silicon diffusion along the Σ=13 (431)[-111] symmetric tilt boundary of body-centred cubic W by r2SCAN (remark: this method missed its lab check) => migration barrier of the pair of substitutional Si and a vacancy on W sites (along [-111]) 1.83 eV, migration barrier of the pair of substitutional Si and a vacancy on W sites (along [2-57]) 2.23 eV, migration barrier of the Si interstitial or interstitialcy (along [-111]) 0.94 eV, migration barrier of the Si interstitial or interstitialcy (along [2-57]) 3.66 eV